Calculated properties

Crystal, Symmetry, Method, Formation energy per atom [eV per atom], lab value
ZrHfMgLi₂N₄, "R3m, No. 160", r²SCAN, -1.46, -
titanium lead carbide (Ti₅PbC₄), "P6₃/mmc, No. 194", r²SCAN, -0.87, -
Ta3Au4, I4/mmm, r²SCAN, -0.11, -
Zr₂GeSiSbTe, "P4̄m2, No. 115", r²SCAN, -0.77, -
BaIrSi, P213, r²SCAN, -0.75, -
TaAl2Ge, I4/mmm, r²SCAN, -0.15, -
Sc₄SeS₃, "Cmmm, No. 65", r²SCAN, -2.04, -
IrSiTe3, P-31m, r2SCAN+rVV10, -0.22, -
lead beryllium aluminum oxide (PbBe₃Al₂O₇), "P6₃mc, No. 186", r²SCAN, -2.80, -
Cu2ZnIn2S5, Cm, HSE, -0.69, -
CoLiSi₂O₆, "C2/c, No. 15", r²SCAN, -2.46, -
intermetallic KPd₂, "P6₃/mmc, No. 194", r²SCAN, -0.03, -
lutetium tantalum nitride (Lu₅Ta₂N₅), "I4/mmm, No. 139", r²SCAN, -1.65, -
Cu₆TeS₂, "Fd3̄m, No. 227", r2SCAN+rVV10, -0.02, -
GaIrNiLaGe, "P4/nmm, No. 129", DFT-LDA, -0.72, -
Ga4Al5Sb9, I-4m2, r2SCAN+rVV10, -0.22, -
lithium copper aluminum selenide (LiCuAl₂Se₄), "Pc, No. 7", r2SCAN+rVV10, -0.98, -
lithium indium telluride (Li₂InTe₂), "P3̄m1, No. 164", r²SCAN, -0.77, -
cesium magnesium hydride (Cs₂MgH₄), "I4/mmm, No. 139", r2SCAN+rVV10, -0.36, -
Cu₂LiSbS₄, "I4̄2m, No. 121", HSE, -0.54, -
Cu2GaAlSe2S2, C2, r2SCAN+rVV10, -0.74, -
intermetallic ScNi₄Zn, "F4̄3m, No. 216", r²SCAN, -0.38, -
LiNaSiB₃, "R3̄m, No. 166", r2SCAN+rVV10, -0.17, -
intermetallic Pd₄Cu₅, "I4/mmm, No. 139", r²SCAN, -0.08, -
lanthanum iridium telluride (La₄Ir₂Te), "R3̄m, No. 166", r2SCAN+rVV10, -1.01, -
lithium oxide (Li₂O), "P4/nmm, No. 129", r²SCAN, -1.85, Li2O (Fm-3m): formation enthalpy = -2.06 eV/atom (298 K)
intermetallic Ta₁₃W₆Pb, "P4/mmm, No. 123", r2SCAN+rVV10, -0.01, -
intermetallic Co₂BeAl, "Fm3̄m, No. 225", r²SCAN, -0.32, -
chromium vanadium molybdenum nitride (CrV₂MoN₅), "P6₃mc, No. 186", r²SCAN, -0.82, -
Hf₂O₂SeS, "P4mm, No. 99", r2SCAN+rVV10, -2.72, -
CdZnS2, Pna21, r²SCAN, -0.89, -
indium tungsten oxide (In₂WO₆), "P321, No. 150", r2SCANh, -2.04, -